SrGa5 (space group P6/mmm), (11-20) surface, thickness t = 9.1 Å by vdW-DF2 -> workfunction 3.66 eV
CaMgLaAg (space group P4mm), (110) surface, 10.6 Å film by hybrid DFT (HSE06) -> workfunction 3.01 eV
WCu4Al3 (space group P4/mmm), (110) surface, thickness t = 9.7 Å by r2SCAN+SOC -> workfunction 4.46 eV
RhPt2Pd8 (space group C2/m), (001) surface, thickness t = 17.7 Å by BLYP -> workfunction 4.51 eV
Nb5Se4 (space group I4/m), (110) surface, 13.9 Å film by r2SCAN+SOC -> workfunction 3.74 eV
Sc6MnGa5 (space group Immm), (001) surface, 13.9 Å film by HISS -> workfunction 4.05 eV
HfNi4P2 (space group P4_2/mnm), (001) surface, thickness t = 3.5 Å by r2SCAN+rVV10 -> workfunction 4.67 eV
Nb2CSSe (space group P3m1), nanosheet, 1L by HSE06+D3(BJ) (remark: doubtful) -> workfunction 5.08 eV
AgAl (space group P2_1/m), (001) surface, thickness t = 19.9 Å by r2SCAN+D3(BJ)-ATM+SOC -> workfunction 4.45 eV
Au2Cu (space group Pnma), (100) surface, thickness t = 8.3 Å by BLYP -> workfunction 4.57 eV
TaSn3SSe7 (space group Pm), sheet, 1 layer by optB88-vdW -> workfunction 5.50 eV
Ti2SbTe2 (space group R-3m), nanosheet, number of layers: 3 by DFT (LDA) -> workfunction 5.02 eV
TaCo (space group Cmcm), (110) surface, thickness t = 8.5 Å by DFT (PBEsol) -> workfunction 4.23 eV
Bi2SbGaTe6, substitutional arsenic impurity at the tellurium site (site 5 of 6) in a sheet, substituted fraction x = 1/12 by DFT (r2SCAN) -> workfunction 5.29 eV
TaOsSb, (110) film, about 13 Å thick (on the ordered crystal's own axes), with Bi for the outermost Sb by BLYP -> workfunction 3.64 eV
Fe2Co3Ni4 (space group C2/m), (100) surface, thickness t = 10.0 Å by HISS (remark: doubtful: the run may have ended in a false, metastable or unconverged electronic or spin state) -> workfunction 3.79 eV
V9Ir (space group C2/m), (100) surface, thickness t = 12.0 Å by DFT (r2SCAN) -> workfunction 3.83 eV
tetragonal triuranium silicide, (101) surface, thickness t = 9.7 Å by DFT (PBEsol) -> workfunction 3.61 eV
Hf2TiN3 (space group P2_1/m), (100) surface, thickness t = 16.2 Å by DFT (PBEsol) -> workfunction 4.00 eV
BaPt2GeBi (space group P2_1/m), (010) surface, thickness t = 9.3 Å by rMS-RPBEl -> workfunction 3.31 eV
LaPtAuAl2 (space group P4/nmm), (100) surface, thickness t = 6.6 Å by GAM -> workfunction 3.64 eV
PdNiSb (space group F-43m), (110) surface, thickness t = 10.4 Å by hybrid DFT (HSE06) -> workfunction 4.72 eV
Sr2RhGa (space group R3m), (11-20) surface, thickness t = 6.4 Å by DFT (PBEsol) -> workfunction 2.98 eV
HfPt2Cu, (100) film, about 8 Å thick ({110} on the underlying tetragonal axes), with Li for the outermost Cu by DFT (r2SCAN) -> workfunction 4.26 eV